First-principles data

| formula | space group | method | surface energy per unit area [J m⁻²] |
|---|---|---|---|
| La$_4$CuO$_7$ (111) | C2/m, #12 | r2SCAN | 0.85 |